Computed values

crystal, space group, theory, result, observed
CrSeCl, Pmma, r2SCAN+rVV10, mean atomic volume 21.1 A^3/atom, -
tetragonal Li2PbGeS4, I-42m, "r2SCAN, of the electrons alone, at long wavelengths", RI 2.588; birefringence 0.011, -
orthorhombic TlTaWO6, Imma, DFT (r2SCAN), high-frequency relative permittivity 5.28; lowest optical phonon frequency at Γ -155 cm⁻¹; highest phonon frequency at Γ with the non-analytical term correction 967 cm⁻¹, -
ScPtZn, Pnma, DFT (r2SCAN), photon-energy span of the hyperbolic band 0.00 eV; C* 4; lightness in CIE L*a*b* colour space 79; a* (CIE 1976 L*a*b*) -1; b* (yellowness/blueness) 4; smallest eigenvalue of the plasma frequency tensor 2.70 eV, -
trigonal NaIrPbH6, P3m1, DFT (r2SCAN), calculated bandgap energy 2.42 eV, -
monoclinic Be(BF4)F, Cc, r2SCAN+rVV10, static ε_r 3.6, -
trigonal SrBe2As2, P-3m1, DFT (r2SCAN), calculated density 4.44 g/cm³; energy relative to the most stable decomposition products 15 meV per atom; crystal binding energy relative to isolated atoms 3.75 eV/atom, -
cubic Fe2CoGa, F-43m, DFT (r2SCAN), calculated density 8.49 g/cm³; energy relative to the most stable decomposition products 69 meV per atom; crystal binding energy relative to isolated atoms 4.34 eV/atom; density of states at the Fermi level 0.69 per eV per atom, -
K2In2SiS4, P21212, DFT (r2SCAN), ΔE_f -0.96 eV/atom, -
tetragonal Ti2Ir3Cu3, P4/mmm, "the learned potential PET-MAD, at its own relaxed structure and not DFT's", "MLIP-relaxed volume 13.77 A^3/atom; ML-potential energy of formation for structures optimised with the same potential -0.520 eV/atom; ML-potential decomposition energy (negative if stable, all structures relaxed with the same potential) 63 meV per atom", -
tetragonal AlP, P42/mnm, "PBEsol, quasi-harmonic to first order", direction-averaged linear CTE at 300 K from PBEsol 2.5 ppm/K; average linear thermal expansion coefficient from 300 to 1000 K calculated with PBEsol 3.6 ppm/K; PBEsol Grüneisen parameter γ at 300 K 0.36, AlP (F-43m): linear thermal expansion coefficient = 4.5 10⁻⁶/K (300 K)
orthorhombic NbPdSi, Pnma, DFT (r2SCAN), current spin polarization P (majority minus minority) 0.0 %; lowest plasma frequency ω_p along any direction 2.61 eV; highest Drude plasma frequency along any direction 2.93 eV; ρλ 19.2 10⁻¹⁶ Ω m²; resistivity–mean free path product along the most favorable axis 17.3 10⁻¹⁶ Ω m²; resistivity scaling figure of merit ρ_0 × λ (worst axis) 21.7 10⁻¹⁶ Ω m², -
tetragonal CuAlSi2As4, I-4, DFT (r2SCAN), calculated bandgap energy 1.03 eV, -
rhombohedral Mg2GaNbO6, R3, "the learned potential PET-MAD, at its own relaxed structure and not DFT's", "MLIP-relaxed volume 10.39 A^3/atom; ML-potential energy of formation for structures optimised with the same potential -2.746 eV/atom; ML-potential decomposition energy (negative if stable, all structures relaxed with the same potential) 46 meV per atom", -
rhombohedral BaSiH6, R-3m, time-dependent LDA, TDDFT principal electron energy-loss peak position 21.1 eV, -
zeta-V2O5, -, r2SCAN+rVV10, min. optical phonon freq. 80 cm⁻¹; highest phonon frequency at Γ with the non-analytical term correction 1131 cm⁻¹, -